Task: estimate the r2SCAN meta-GGA result for tetragonal PtNi4B2S [I4/mcm, tetragonal].
Answer: E_form -0.06 eV atom⁻¹

Q: What does r2SCAN+D3 give for the (010) surface of Rb2LiAlAs2 [Ibam]?
A: The semilocal ionisation potential IP = E_vac − EV is 1.63 eV and the semilocal EA is -0.33 eV.

Q: What does DFT (PBEsol) give for hexagonal Mo3ZrN6 [P6_3/mcm, hexagonal]?
A: The volume is 10.2 Å³ per atom.

Q: What does r2SCAN meta-GGA give for a (111) slab of cubic Pd6Th2B [Fm-3m, cubic]?
A: The surface energy per unit area is 0.92 J m-2.

Q: What does r2SCAN+rVV10 give for CdCN2 [R-3m]?
A: The calculated VBM–CBM gap is 2.76 eV.

Q: What does HSE06 hybrid DFT give for Rb2MgZn2Si2H10 [P-1]?
A: The calculated minimum direct band gap is 4.41 eV.

Q: What does r2SCAN meta-GGA give for monoclinic CrY2O6 [C2/c, monoclinic]?
A: The bulk modulus B0 is 126 GPa.

Task: estimate the r2SCAN meta-GGA result for a (311) slab of monoclinic Nb2SnO7 [C2/c, monoclinic].
Answer: surface energy per unit area 1.12 J m-2

Q: What does r2SCAN meta-GGA give for CaLaGe3 [Cmcm]?
A: The shear modulus is 27 GPa and the elastic modulus (E) is 70 GPa.

Task: estimate the HSE06 hybrid DFT result for SrGe4O9 [P321].
Answer: calculated minimum direct band gap 5.21 eV

Q: What does HSE06 hybrid DFT give for tetragonal ZnLa2BaSe4S [I4/mcm, tetragonal]?
A: The calculated VBM–CBM gap is 1.90 eV.

Task: estimate the r2SCAN meta-GGA result for Hf2NiGe2PS [P-3m1].
Answer: calculated VBM–CBM gap 0.00 eV

Q: What does the Bethe-Salpeter equation (on r2SCAN's bands) give for monoclinic HfCs2I4Br2 [C2/m, monoclinic] (gap: G0W0)?
A: The BSE binding energy of the lowest singlet exciton is 0.904 eV, the energy separation from S1 to the first bright excitonic state is 204 meV, the E(first non-dark singlet) − E(S1) is 204 meV, the total oscillator strength of the first bright excitonic transition is 0.45 per nm³, the polarization-maximized oscillator strength of the lowest bright excitonic transition is 1.3 per nm³ and the exciton singlet–triplet splitting is 217.8 meV.

Q: What does DFT (PBEsol) give for Y2Zr2O7 [Fd-3m]?
A: The mass density is 5.53 g/cm³ and the energy relative to competing phases is 63 meV per atom.

Task: estimate the r2SCAN meta-GGA result for orthorhombic Zr3CsON3 [Pmn2_1, orthorhombic].
Answer: volume 14.4 Å³ per atom

Task: estimate the r2SCAN meta-GGA result for trigonal Hf9N10H2 [P-3m1, trigonal].
Answer: specific surface energy of the easiest face in its most favourable termination 0.10 J m-2 and work function ϕ of the energetically favoured termination of the easiest-to-form crystal face 2.06 eV